Simulation summary

| crystal | symmetry | system | method | remark | result |
|---|---|---|---|---|---|
| silicon (Si) | - | complex of a substitutional C dopant and a substitutional Pt dopant (CSi–PtSi), total spin moment of 0 μB in the 0 charge state and 1 μB in the -1 charge state | HISS | from an extrapolated curve; such barriers missed their lab check, and real ones can be far lower | ΔEb for electron capture, q = 0 (classical, from potential energy curves along the configuration coordinate) 0.07 eV |
| monoclinic hafnia | #14 | complex of substitutional Ti on the Hf site and N in an interstitial position (Ti_{Hf}–Nᵢ), total magnetic moment 1 μB for q = -2 and 0 μB for q = -3, metastable configuration at q = -2 | HISS | one charge is never the lowest (negative U); the same atoms are lower as another defect; such barriers missed their lab check, and real ones can be far lower | ΔEb for electron capture, q = -2 (classical, from potential energy curves along the configuration coordinate) 0.45 eV; Eb (Marcus), electron capture, q = -2 0.20 eV |
| germanium (Ge) | - | complex of a substitutional Al dopant and a substitutional S dopant (AlGe–SGe), total spin moment of 1 μB in the 0 charge state and 0 μB in the -1 charge state | hybrid DFT (HSE06) | it has rearranged away from the named sites; one vibration describes it poorly; such barriers missed their lab check, and real ones can be far lower | ΔEb for electron capture, q = 0 (classical, from potential energy curves along the configuration coordinate) 0.06 eV |
| 4H-silicon carbide | #186 | complex of substitutional Ti on the Si site and H in an interstitial position (Ti_{Si}–Hᵢ), k configuration on the Si sublattice, M(q = +1) = 0 μ_B, M(q = 0) = 1 μ_B | hybrid DFT (HSE06) | one charge is never the lowest (negative U); from an extrapolated curve; such barriers missed their lab check, and real ones can be far lower | ΔEb for electron capture, q = +1 (classical, from potential energy curves along the configuration coordinate) 0.16 eV |
| gallium(III) nitride (GaN) | - | complex of substitutional Si on the Ga site and a vacancy on the Ga sublattice (SiGa–VGa), total spin moment of 1 μB in the +1 charge state and 2 μB in the 0 charge state | HISS | the spin is unsure; may be a broken-symmetry spin state; the carrier's state changes on the way, so the curve is extrapolated; from an extrapolated curve; such barriers missed their lab check, and real ones can be far lower | ΔEb for electron capture, q = +1 (classical, from potential energy curves along the configuration coordinate) 1.31 eV |
| monoclinic ZrO2 | P21/c | Pd on Zr's site, net spin 0 μB at charge -2 and 1 μB at charge -3 | DFT (r2SCAN) | the host also self-traps holes; such barriers missed their lab check, and real ones can be far lower | Eb,p (classical, CC diagram, q = -3 before capture) 1.46 eV; Marcus barrier for hole capture in charge state -3 1.38 eV |
| zinc(II) oxide (ZnO) | - | complex of substitutional F on the O site and H in an interstitial position (F_{O}–Hᵢ), total spin moment of 1 μB in the +1 charge state and 0 μB in the 0 charge state | DD-r2SCAN | one charge is never the lowest (negative U); the pair isn't bound at some charges; one vibration describes it poorly; such barriers missed their lab check, and real ones can be far lower | ΔEb for electron capture, q = +1 (classical, from potential energy curves along the configuration coordinate) 0.05 eV; Eb (Marcus), electron capture, q = +1 0.03 eV; Marcus barrier for hole capture in charge state 0 0.01 eV |
| α-aluminum oxide | #167 | substitutional Zr on the Al site (ZrAl), total spin moment of 0 μB in the +1 charge state and 1 μB in the 0 charge state | HISS | the carrier changes its orbital on the way; from an extrapolated curve; such barriers missed their lab check, and real ones can be far lower | ΔEb for electron capture, q = +1 (classical, from potential energy curves along the configuration coordinate) 0.45 eV |
| beta-silicon nitride | - | complex of substitutional Ge on the Si site and H in an interstitial position (Ge_{Si}–Hᵢ), total magnetic moment 1 μB for q = -2 and 0 μB for q = -3, metastable configuration at q = -3 | hybrid DFT (HSE06) | it has rearranged away from the named sites; one charge is never the lowest (negative U); the pair isn't bound at some charges; such barriers missed their lab check, and real ones can be far lower | ΔEb for electron capture, q = -2 (classical, from potential energy curves along the configuration coordinate) 0.27 eV; Eb (Marcus), electron capture, q = -2 0.25 eV |
| β-gallium(III) oxide | #12 | substitutional Nb on the Ga site (NbGa), 6-coordinate Ga site, mean Ga–O bond length 2.00 Å, spin-only moments 0 μB (charge +2) and 1 μB (charge +1) | DD-r2SCAN | the host also self-traps holes; such barriers missed their lab check, and real ones can be far lower | Eb,p (classical, CC diagram, q = +1 before capture) 1.64 eV; Marcus barrier for hole capture in charge state +1 1.33 eV |
| rutile GeO2 | P42/mnm | Cr on Ge's site, net spin 2 μB at charge 0 and 3 μB at charge -1 | DFT (r2SCAN) | from an extrapolated curve; such barriers missed their lab check, and real ones can be far lower | Eb,p (classical, CC diagram, q = -1 before capture) 0.05 eV |
| IGZO (InGaZnO₄) | #10 | complex of substitutional Al on the Zn site and a vacancy on the In sublattice (AlZn–VIn), ordered cation arrangement, at the In site with 6 O nearest neighbours, mean distance 2.19 Å, net magnetization 2 μB in charge state 0 and 1 μB in charge state -1 | hybrid DFT (HSE06) | one charge is never the lowest (negative U); the same atoms are lower as another defect; the spin is unsure; the carrier changes its orbital on the way; from an extrapolated curve; such barriers missed their lab check, and real ones can be far lower | ΔEb for electron capture, q = 0 (classical, from potential energy curves along the configuration coordinate) 0.14 eV; Eb (Marcus), electron capture, q = 0 0.22 eV; Eb,p (classical, CC diagram, q = -1 before capture) 0.04 eV; Marcus barrier for hole capture in charge state -1 0.04 eV |
| zinc-blende boron nitride | - | B self-interstitial (Bᵢ), total spin moment of 0 μB in the +3 charge state and 1 μB in the +2 charge state | DFT (r2SCAN) | one charge is never the lowest (negative U); one vibration describes it poorly; from an extrapolated curve; such barriers missed their lab check, and real ones can be far lower | ΔEb for electron capture, q = +3 (classical, from potential energy curves along the configuration coordinate) 0.00 eV; Eb (Marcus), electron capture, q = +3 0.01 eV; Marcus barrier for hole capture in charge state +2 0.00 eV |
| gallium(III) phosphide (GaP) | - | substitutional Rh on the Ga site (RhGa), total magnetic moment 2 μB for q = 0 and 3 μB for q = -1, metastable configuration at q = 0 | DFT (r2SCAN) | from an extrapolated curve; such barriers missed their lab check, and real ones can be far lower | Eb,p (classical, CC diagram, q = -1 before capture) 0.78 eV |
| magnesia (MgO) | - | substitutional N on the O site (NO), total spin moment of 0 μB in the +3 charge state and 1 μB in the +2 charge state | HISS | it has rearranged away from the named sites; a lower electronic state was found; one charge is never the lowest (negative U); the carrier changes its orbital on the way; one vibration describes it poorly; from an extrapolated curve; such barriers missed their lab check, and real ones can be far lower | ΔEb for electron capture, q = +3 (classical, from potential energy curves along the configuration coordinate) 0.22 eV |
| c-indium(III) oxide | - | substitutional Zn on the In site (ZnIn), on In bonded to 6 O at 2.19 Å on average, magnetization 1 μB per cell at charge 0 and 0 μB per cell at charge -1, not the lowest-energy form at charge 0 | DD-r2SCAN | the same atoms are lower as another defect; such barriers missed their lab check, and real ones can be far lower | ΔEb for electron capture, q = 0 (classical, from potential energy curves along the configuration coordinate) 0.12 eV; Eb (Marcus), electron capture, q = 0 0.33 eV |
| gallium(III) arsenide (GaAs) | - | complex of substitutional N on the As site and H in an interstitial position (N_{As}–Hᵢ), total magnetic moment 1 μB for q = 0 and 0 μB for q = -1, metastable configuration at q = -1 | DFT (r2SCAN) | one charge would lose its carrier to a band; from an extrapolated curve; such barriers missed their lab check, and real ones can be far lower | Eb,p (classical, CC diagram, q = -1 before capture) 0.58 eV |
| bixbyite yttria | - | substitutional Sb on the Y site (SbY), on Y bonded to 6 O at 2.28 Å on average, magnetization 0 μB per cell at charge 0 and 1 μB per cell at charge -1, not the lowest-energy form at charge 0 | DFT (r2SCAN) | one charge is never the lowest (negative U); one vibration describes it poorly; the host also self-traps holes; such barriers missed their lab check, and real ones can be far lower | Eb,p (classical, CC diagram, q = -1 before capture) 1.47 eV |
| HZO (HfZrO₄) | #7 | substitutional C on the O site (CO), O site, 2 Hf + 2 Zr neighbours at a mean 2.19 Å, net moment 1 μB at charge +3 and 0 μB at charge +2 | hybrid DFT (HSE06) | it has rearranged away from the named sites; such barriers missed their lab check, and real ones can be far lower | ΔEb for electron capture, q = +3 (classical, from potential energy curves along the configuration coordinate) 0.75 eV; Eb (Marcus), electron capture, q = +3 0.52 eV |
| anatase TiO2 | I41/amd | vanadium (V, which isn't a vacancy) on Ti's site, net spin 0 μB at charge +1 and 1 μB at charge 0 | HISS | the carrier changes its orbital on the way; the host also self-traps holes; such barriers missed their lab check, and real ones can be far lower | Eb,p (classical, CC diagram, q = 0 before capture) 0.47 eV; Marcus barrier for hole capture in charge state 0 0.19 eV |
| A-lanthana | - | substitutional Cr on the La site (CrLa), total spin moment of 1 μB in the +4 charge state and 0 μB in the +3 charge state | DD-r2SCAN | an unsure charge correction; the host also self-traps holes; such barriers missed their lab check, and real ones can be far lower | Eb,p (classical, CC diagram, q = +3 before capture) 0.01 eV; Marcus barrier for hole capture in charge state +3 0.01 eV |